Formula; Space group; Method; Remark; Magnetic moment [μB/atom]
KAl(SO4)2; P-3; HSE; -; 0.00
CsRbCuP; P2_1/m; r²SCAN; -; 0.00
PbNi3O6; P-1; r²SCAN+U; -; 0.00
Ag2S; P42_12; r²SCAN+D4; -; 0.00
ScZrTi2N5; Cm; GGA-PBEsol; -; 0.00
ZrP2S6; P4_2/m; r²SCAN+D4; -; 0.00
NaMoN2; P63/mmc; r²SCAN; -; 0.13
Ni2Cr2O7; C2/m; r²SCAN+U; -; 0.18
CsLi2TlCl4; I422; r²SCAN; -; 0.00
Mn2O(SeO3)2; C2; r²SCAN+U+rVV10; the magnetic order is undecided; 0.73
RbV2HTe2; P4/mmm; r²SCAN; -; 0.00
UCoP2; P4/nmm; r²SCAN; -; 0.66